DFT results

SevenNet-l3i5 (machine-learned potential) run on orthorhombic IrNi3Si2 [Pmc21], neutral Va_Ir defect, 24-atom cell, from the pure elements finished: formation energy = 1.09 eV
GGA-PBEsol run on orthorhombic Pt5W [Cmmm], neutral Va_Pt defect (site 2 of 3), 36-atom cell, Pt-rich finished: formation energy = 1.42 eV
r²SCAN+rVV10 run on In6Al2P7Sb [R3m], Sn substituting for In (site 2 of 6), 1 in 18 (remark: doubtful: it includes the strain energy of another functional's geometry) finished: substitution energy = 1.57 eV
r²SCAN run on monoclinic AlAs6Ga4In [Pm], neutral Ga_Al defect, 48-atom cell finished: mean outward shift of the defect site's first shell of neighbours = 0.001 Å, largest shift of a host atom = 0.005 Å
DSH run on triclinic AsF6HK2 [P1] finished: calculated widest gap near the Fermi level = 10.15 eV, calculated gap between filled and empty levels = 10.15 eV
SOGGA run on hexagonal K6MnTe4 [P63mc], neutral Va_Te defect (8-fold site), 44-atom cell, from the pure elements (remark: doubtful: it includes the strain energy of another functional's geometry) finished: formation energy = 3.40 eV
HSE run on orthorhombic AgCNS, Se_Ag defect, 1 in 8 (remark: doubtful: the result may have an error that comes from the set-up or the analysis) finished: largest spin moment on one atom = 0.201 μB
rev-vdW-DF2 run on TlMo2O2Cl7 [Pmmn], neutral Cl vacancy (site 2 of 3), 24-atom cell, from the pure elements finished: formation energy = 2.15 eV
PET-OMat-S (machine-learned potential) run on NbMnAs [P-62m], (10-10) surface, 22.3 Å film (remark: not the ground state) finished: surface energy = 1.75 J/m²
r²SCAN run on Sn5Ge7 [P3m1], neutral Cu interstitial, 36-atom cell finished: largest shift of a host atom = 0.551 Å
SOGGA run on tetragonal InNb2Rh2Sb [I-42d], neutral Va_Nb defect, 24-atom cell, from the pure elements (remark: doubtful: it includes the strain energy of another functional's geometry) finished: formation energy = 3.54 eV
HSE run on hexagonal IrSb (11-20) [P63/mmc], 6.0 Å film finished: calculated band gap = 0.00 eV
r²SCAN run on hexagonal AuPSr [P-6m2], Ag_Sr defect (site 1 of 2), 1 in 12 finished: density of states within about 0.4 eV of the Fermi level = 0.124 states/eV per atom
r²SCAN+rVV10 run on cubic Fe4NbPd [F-43m], neutral Nb_Pd defect, 24-atom cell, from the pure elements finished: formation energy = 0.47 eV
M05 run on Bi2Si3O9 [P63/m], Se substituting for O (next to 2 Si), 1 in 18 finished: calculated widest gap near the Fermi level = 5.240 eV, calculated gap between filled and empty levels = 5.240 eV
PET-OMAD-S (machine-learned potential) run on Ta13Mo3 [Amm2], neutral Mo vacancy (next to 1 Mo and 7 Ta), 32-atom cell, Ta-rich finished: formation energy = 3.06 eV
LDA run on trigonal AlCo2Si2 [P-3m1], Ge_Si defect, 1 in 18 (remark: doubtful: it includes the strain energy of another functional's geometry) finished: substitution energy = 0.72 eV
PET-OMat-S+D3(BJ) (machine-learned potential) run on monoclinic CrMg6N8W [Cm] finished: bulk modulus = 121 GPa
LDA run on monoclinic AsNi5 [C2/m], Sb_As defect, 1 in 6 (remark: doubtful: it includes the strain energy of another functional's geometry) finished: substitution energy = 0.62 eV
HISS run on Ti7Rh [Immm], (100) surface, 6.1 Å film (remark: doubtful: it includes the strain energy of another functional's geometry) finished: surface energy = 2.21 J/m²
r²SCAN run on orthorhombic CGeSiSn [I212121], Sb_Sn defect, 1 in 8 finished: lattice constant a = 5.143 Å, lattice constant b = 5.373 Å, lattice constant c = 10.41 Å, mean distance from the doped site to its 2 nearest neighbours = 2.327 Å, change in volume per atom = 0.286 %
SCAN+rVV10 run on tetragonal AuI4K5 [I4/mmm], neutral Va_K defect (next to 6 I), 30-atom cell, from the pure elements (remark: doubtful: it includes the strain energy of another functional's geometry) finished: formation energy = 4.74 eV
r²SCAN+D3(BJ) run on monoclinic antimony triselenide (Sb2Se3) [C2/m] finished: lattice constant a = 6.967 Å, lattice constant b = 4.022 Å, lattice constant c = 9.926 Å, density = 5.900 g/cm³, mean distance to the nearest neighbour = 2.826 Å, mean distance from Se to its 3 nearest neighbours = 2.852 Å; vs experiment: Sb2Se3 (Pnma): density 5.81 g/cm³ (300 K)
DD-r²SCANH run on orthorhombic GeHfO8Si2 [Immm], neutral Va_O defect (next to 1 Ge, 1 Hf and 1 Si), 36-atom cell finished: calculated widest gap near the Fermi level = 4.744 eV, calculated gap between filled and empty levels = 4.744 eV